Calculated properties

Task: estimate the transition-state theory on rev-vdW-DF2//r2SCAN+rVV10 result for the reaction O-[C5H15N2Si]* + MoO2Cl2 → O-MoO2Cl* + [C5H15N2Si]Cl at a full inhibitor layer of tris(dimethylamino)(methyl)silane (bound by SiMe(NMe2)3 + H* → SiC5H15N2* + C2H7N; 1.8 per nm²), less one molecule per cell, on amorphous Al₂O₃ surface bearing 7.2 OH groups per nm² (1.11 nm² supercell, gas pressure 10 Pa) (remark: not checked against measurements; an unconfirmed saddle; one patch of a glass that a learned potential made; the slab has a lower form; with estimated vibrations).
Answer: log10 k_fwd (k_fwd in s⁻¹, adsorbed reactant) at 400 °C 5.0

Q: What does r2SCAN on r2SCAN+rVV10 geometries give for a surface O atom (bonded to Si, and to Al of the adsorbate; 0.3 Å below the adsorbate-free surface's top heavy atom) beside the adsorbed product of the step O-H* + AlCl3 → O-AlCl2* + HCl on amorphous SiO₂ bearing 4.1 OH groups per square nanometer (adsorbate coverage of 0.69 per nm²) (remark: one small patch, and a learned potential made the glass; the surface is metastable, as it has a lower form; the product may have lower forms)?
A: The Bader effective charge of oxygen in the ground state is -1.61 e and the Bader atomic charge q(O) in the core-hole final state, hole charge counted is -0.88 e.

Task: estimate the optB88-vdW//rev-vdW-DF2 result for Ru(CH₂CHCHCH₂)(ad) + O(ad) → Ru(ad) + CH₂CHCHCH₂O(ad) on Ru(101̄1) (remark: the same calculation in rev-vdW-DF2 missed its lab check; only an estimate, as no saddle converged).
Answer: activation barrier from reactants adsorbed at infinite separation 1.88 eV

Q: What does scalar-relativistic LDA give for an isolated neutral Sc–Y atom pair (most stable electronic state found, E = 0 for the dissociated atoms) (remark: not checked against measurements)?
A: The potential energy of interaction with the atoms 2 Å apart is -0.941 eV, the potential energy of interaction with the atoms 2.2 Å apart is -1.693 eV and the potential energy of interaction with the atoms 2.4 Å apart is -1.869 eV.

Task: estimate the DD-PBE0 result for O-vacancy defect in an a-In-Ga-O film composition of In:Ga = 1:1 (atomic) (180-atom supercell, sample 2, EF at the CBM, referenced to ½O₂) (remark: a learned potential made the glass; not checked against measurements).
Answer: defect formation energy at the lowest-energy site, q = 0 2.62 eV

Task: estimate the PBEsol on r2SCAN geometries result for an extra Mo atom in OSG (SiCOH) in which one quarter of the bridges are CH₂ (average of the lowest-energy sites of the cells) (remark: not checked against measurements; the glass is a bond-switching model).
Answer: (+2/+1) CTL above the VBM 0.92 eV

Task: estimate the HSE06 on r2SCAN geometries result for interstitial B at the 30° Shockley partial in Si in Fd-3m (Burgers vector 1/6⟨112⟩, line along ⟨110⟩, glide plane (111), core structure: glide set, with its core atoms paired along the line, one defect per 15.4 Å of line) (remark: the same calculation in r2SCAN missed its lab check).
Answer: segregation energy from the bulk (charge state +1) to the dislocation core (charge state 0), Fermi level at mid-gap, sign chosen so that positive means attraction 0.96 eV, defect–dislocation binding energy for q = +1, positive for attraction 0.80 eV and defect–dislocation binding energy for q = -1, positive for attraction 1.56 eV

Q: What does harmonic transition-state theory on r2SCAN+rVV10//rev-vdW-DF2 give for the reaction SiIN(C(CH3)(NCH3))(CH3)* → Me-amd* + SiI* on Ni-terminated δ-Ni2Si(100) (axes b < a < c) (Me-amd: N,N'-dimethylacetamidinate) (remark: the same calculation in rev-vdW-DF2 missed its lab check on barriers; a bond is so stretched that an adsorbate may be little more than its pieces)?
A: The log10 of the reverse rate constant in s⁻¹ at 300 °C, per site at unit coverages is 6.7.

Task: estimate the HSE06-D3(BJ) on r2SCAN+rVV10 geometries result for a parallel bilayer of PtSe2 on HfSe2 in AbC CaB stacking (site order bottom to top, uppercase = anion, coherently strained layers) (remark: not checked against measurements; sensitive to the layer spacing, which this method didn't relax).
Answer: stacking energy relative to AbC AbC 166.47 meV per unit cell

Q: What does rev-vdW-DF2 give for the reaction H2* + Br* → HBr* + H* on Si-terminated C54-TiSi2(111) (remark: this method missed its lab check; DFT didn't follow the whole path)?
A: The activation barrier from reactants adsorbed at infinite separation is 0.94 eV.

Task: estimate the transition-state theory on ωB97M-V//PBE0-D3(BJ) result for the gas-phase reaction AsH2(nPr) → AsH3 + propene (remark: not checked against measurements).
Answer: log10(k∞/s⁻¹) at 200 °C -16.9, log10(k∞/s⁻¹) at 300 °C -11.5 and log10(k∞/s⁻¹) at 400 °C -7.8

Q: What does harmonic transition-state theory on rev-vdW-DF2 give for CH₂CH(a) → C₂H₂(a) + H(a) on the Mo(110) facet (remark: this method missed its lab check on barriers; the saddle is mainly another motion than the bond's breaking)?
A: The log10 kf(200 °C) in s⁻¹ is 12.3, the log10 kf(300 °C) in s⁻¹ is 12.3, the log10 kf(400 °C) in s⁻¹ is 12.4 and the log10 of the reverse rate constant in s⁻¹ at 300 °C, per site at unit coverages is 2.1.

Task: estimate the ωB97X-D3(BJ) result for gaseous Nb(NtBu)(OH)⁺ (doublet, cation of: (tert-butylimido)(hydroxo)niobium).
Answer: zero-point energy 3.832 eV

Q: What does HSE06 give for interstitial Au in wurtzite AlN in P63mc (with the pure elements as reservoirs) (remark: a lower state may be missing; not checked against measurements)?
A: The formation energy (EF = Eg/2) is 8.35 eV, the favoured charge state with the Fermi energy at the middle of the band gap is 1 e, the formation energy in the +2 charge state with the Fermi level at the valence band maximum is 5.36 eV, the formation energy in the +1 charge state with the Fermi level at the valence band maximum is 5.55 eV and the formation energy in the -1 charge state with the Fermi level at the valence band maximum is 14.06 eV.

Task: estimate the LDA result for wurtzite ZnO with Li on 16.7% of the cation sites and B on 16.7% of the cation sites (stress-free, one quasi-random Zn32Li8B8O48 cell) (remark: not checked against measurements).
Answer: kt^2 9.0 %

Task: estimate the PBE0-D3(BJ)//ωB97X-D3(BJ) result for the gas-phase dissociative ionization e⁻ + AlCl3(NCMe) → AlCl3 + MeCN⁺ + 2 e⁻ (NCMe: acetonitrile) (remark: not checked against measurements).
Answer: thermodynamic energy threshold E_thr at 0 K 13.04 eV

Q: What does HSE06 give for defect complex of an oxygen vacancy and an added nitrogen atom near the a-HfO₂/a-In₃GaZn₂O₈ heterointerface (at a depth of 0.5 Å in amorphous In₃GaZn₂O₈ from interface 1) (remark: one site in one model; a lower structure may be missing; includes a wider rearrangement of the stack; not checked against measurements)?
A: The passivation reaction energy referenced to N₂ molecules, with the Fermi level at mid-gap of amorphous In₃GaZn₂O₈ (negative = exothermic) is 1.37 eV and the ΔE of the reaction defect + NH₃ → passivated defect + 3/2 H₂ at EF = midgap of amorphous In₃GaZn₂O₈ (ΔE < 0 exothermic) is 2.49 eV.

Task: estimate the LAK + Boltzmann transport result for Mo/Si-terminated A15 Mo3Si(100) with 8.4 O atoms per nm², deposited at random and annealed (configurational average (2 samples), supercell area A = 95 Å²) (remark: the same calculation in r2SCAN missed its lab check on pure metals).
Answer: non-specularity 1 − p of electron scattering (0 if specular) 0.681, surface-scattering contribution to the resistivity–thickness product per surface, thick-film limit, averaged over current directions 13.71 μΩ cm nm, thickness times the resistivity added by one surface of a thick film, for current along whichever of two perpendicular surface axes is less resistive 12.84 μΩ cm nm and size-effect resistivity increment times thickness for each surface of a thick film, current parallel to the more resistive of two mutually perpendicular surface axes 14.60 μΩ cm nm

Q: What does r2SCAN+rVV10 give for atomic H adsorbed on GaAs(100)-(2×2), ending in As dimers with one H each (0.78 adsorbates per nm²) (remark: at best metastable, as a reacted form is lower in r2SCAN+rVV10; a bond of the surface opens)?
A: The net atoms-in-molecules (Bader) charge on the adsorbate is -0.20 e, the vacuum energy level shift on adsorption is 0.00 eV and the size of the Hirshfeld-partitioned spin moment on the adsorbed species is 0.02 μ_B.

Q: What does LDA on r2SCAN geometries give for glide on (101̄0) with slip vector 1/3[1̄21̄0] in ZnS in P6₃mc (slip between atomic layers separated by 2.20 Å) (remark: not checked against measurements)?
A: The γ_usf, relaxed parallel as well as perpendicular to the slip plane is 907 mJ/m².

Task: estimate the B3LYP-D4/C-PCM result for the second transition state in the aqueous cleavage of the Ge-H bond of GeF3-H by HF (3 further explicit waters, etchant at 1 mol/L, associative path; at this point: Ge-F forms and H transfer).
Answer: Ge–H distance to the leaving group 1.518 Å, imaginary frequency (absolute value) 74 cm-1, Ge···F distance for the bond being formed 2.667 Å and entering group–reaction centre–leaving group angle 74 °

Q: What does r2SCAN+rVV10 give for the reaction BH2* → BH* + H* (decomposition of an adsorbed fragment; the group's H moves to a surface Si atom that is three or more bonds from its site, and its B atom bonds to a surface Si atom that is two bonds from its site) at the two atoms of one dimer (Si-BH2 and Si-H) on otherwise clean 2×1-reconstructed Si(001) with one P atom at the closest like top site that shares no bond with the site (periodic surface cell, 2.36 nm²) (remark: this method missed its lab check on barriers; a bare dimer is flat rather than buckled in some state; its electronic state is in doubt; the surface rearranged as it relaxed)?
A: The Ea is 1.72 eV and the backward reaction barrier is 2.29 eV.

Q: What does HSE06 give for iridium substituting for zirconium in tetragonal ZrO₂ (using elemental reference phases for the atomic chemical potentials) (remark: a hybrid suits this metal reservoir poorly; not checked against measurements)?
A: The formation energy (EF = Eg/2) is 10.12 eV, the favoured charge state with the Fermi energy at the middle of the band gap is 0.00 e, the formation energy in the +6 charge state with the Fermi level at the valence band maximum is 0.90 eV, the formation energy in the +2 charge state with the Fermi level at the valence band maximum is 6.20 eV, the formation energy in the +1 charge state with the Fermi level at the valence band maximum is 7.91 eV and the formation energy in the 0 charge state with the Fermi level at the valence band maximum is 10.12 eV.

Q: What does ωB97M-V//ωB97X-D3(BJ) give for the gas-phase reaction Ru(chd)(CO)2 + Si(OH)(OSiH3)3 → RuH(OSi(OSiH3)3)(chd)(CO)2 (second reactant: a molecular model of a lone silanol; surface modeled: silica; chd: 1,3-cyclohexadiene) (remark: not checked against measurements; part of the path wasn't followed, so the barrier may be higher)?
A: The ΔH‡(298 K) relative to separated reactants on the singlet surface is 54.2 kJ/mol.